Computed values

| Crystal | Space group | Theory | Remark | Theoretical gap between occupied and unoccupied bands at the sampled k-points (may overestimate the band gap, reported as 0 below 0.1 eV) [eV] |
|---|---|---|---|---|
| Mn4Co11Ge5 | R-3m, #166 | DFT (PBE) | - | 0.00 |
| HoCr3Mn4O12 | Im-3, #204 | PBE+U | 4f levels left out | 0.00 |